Simulation summary

When Cd₅Cu intermetallic (space group P3̄m1) is calculated with r²SCAN+SOC, the near-Fermi-level density of states (DOS, window half-width ≈ 0.2 eV) is 0.281 states/eV per atom.

We ran TM on the mercury cadmium sulfide Hg₄CdS₅ (space group R3m) (remark: doubtful: it includes the strain energy of another functional's geometry) and found that its formation energy is -0.2 eV atom⁻¹.

When CuAgZnSiS₄ (space group I4̄) is calculated with GGA-PBEsol (remark: without LO-TO splitting), the maximum zone-center phonon frequency (no LO-TO splitting) is 490 cm^-1.

We ran SevenNet-l3i5 (machine-learned potential) on CaMnSi₂O₆ (space group R3̄) (ε_[112̄0] = -3%, uniaxial) (remark: without LO-TO splitting) and found that its maximum zone-center phonon frequency (no LO-TO splitting) is 1066 cm^-1.

We ran PET-OMat-S (machine-learned potential) on AgCu₂Ti intermetallic (space group I4̄m2) and found that its c44 is 74.61 GPa, its Hill-averaged Poisson ratio is 0.384, its isotropic aggregate VP is 4.545 km/s, its transverse sound velocity vt of the polycrystalline aggregate is 1.970 km/s and its θD from elastic constants is 271.8 K.

When CuAl6Si2 (space group P-62m) is calculated with MS-B86bl, the average volume per atom is 16 Å³/atom.

When the vanadium indium aluminum carbide V₄InAlC₂ (space group P6̄m2) is calculated with MACE-MPA-0 (machine-learned potential), the c44 is 88.93 GPa, the Hill-averaged Poisson ratio is 0.274, the isotropic aggregate VP is 7.077 km/s, the transverse sound velocity vt of the polycrystalline aggregate is 3.950 km/s and the θD from elastic constants is 561.2 K.

We ran PET-MAD-S 1.6 (machine-learned potential) on NbZrW (space group Imma) and found that its shear modulus (VRH average) is 57.39 GPa, its Hill-averaged Young's modulus is 152.4 GPa, its Hill-averaged Poisson ratio is 0.328, its isotropic aggregate VP is 4.614 km/s, its transverse sound velocity vt of the polycrystalline aggregate is 2.335 km/s and its θD from elastic constants is 290.3 K.

When the hafnium indium nitride HfInN₂ (space group P4/mmm) is calculated with PET-OMAD-S (machine-learned potential), the B0 is 207 GPa.

When the rubidium silver bromide RbAgBr₂ (space group P4/nmm) is calculated with mBEEF, the average volume per atom is 36 Å³/atom.

When the indium gallium aluminum nitride InGa₃Al₂N₆ (space group C222) is calculated with GGA-PBEsol, the static dielectric constant is 10.

We ran GGA-PBEsol on BaY2O4 (space group Fd-3m) and found that its B0 is 113 GPa.

When Mg2Hg2SSe3 (space group P3m1) is calculated with r²SCAN (remark: without LO-TO splitting), the maximum zone-center phonon frequency (no LO-TO splitting) is 347 cm^-1.

We ran PBEsol+DMFT on ZrNbZn₆ intermetallic (space group P4/mmm) and found that its calculated energy gap is 0.0 eV.

When Ba₄BiAsO₈ (space group Cmmm) (ε_[100] = -1.5%, uniaxial) is calculated with HSE, the average volume per atom is 17 Å³/atom.

We ran HSE on Ni₂Cu₃ intermetallic (space group P3̄m1) and found that its average volume per atom is 13 Å³/atom.